crystal	symmetry	system	functional	remark	result
hexagonal MgHf4InN2	P-6m2	-	PET-MAD-S 1.6 (machine-learned potential)	-	c44 59.24 GPa; Poisson's ratio νH in the Hill approximation 0.242; polycrystalline longitudinal sound velocity 4.487 km/s; polycrystalline shear wave velocity 2.616 km/s; Debye temperature ΘD from the average sound velocity 335.8 K
4H-ZnS	P6_3mc	+3.6% biaxial (0001) strain at constant perpendicular cell length	PET-OMat-S (machine-learned potential)	-	strain-induced change in total energy 25.41 meV per atom; mean biaxial stress (tension positive) 5.122 GPa
orthorhombic TaW3Mo4	Pmmm	(100)-plane biaxial strain: +0.75%	AM05	-	DOS within ~0.2 eV of EF 0.537 states/eV per atom
rhombohedral AsAt3	R-3	-	rVV10	-	directionally averaged hole effective mass (harmonic mean) 0.926 m_e; Voigt–Reuss–Hill shear modulus 9.37 GPa; Young's modulus (Voigt–Reuss–Hill average) 23.96 GPa; c11 34.53 GPa; c12 10.61 GPa
tetragonal ordered Cs0.5K0.5HCl2	I422	-	OFR2	-	CBM effective mass 0.45 m_e
monoclinic PtS2Cl2	C2/m	-	r2SCAN+D3(BJ)	without LO-TO splitting	highest phonon wavenumber at q = 0 (without LO–TO splitting) 457 cm^-1
monoclinic Sc4TiVNi6	C2/m	-	PET-OMAD-S (machine-learned potential)	-	lowest q = 0 optical phonon frequency ν_opt (minus sign if imaginary) 42.40 cm^-1
SrZnSO5	C2/c	-	GGA-PBEsol	-	directionally averaged hole effective mass (harmonic mean) 2.122 m_e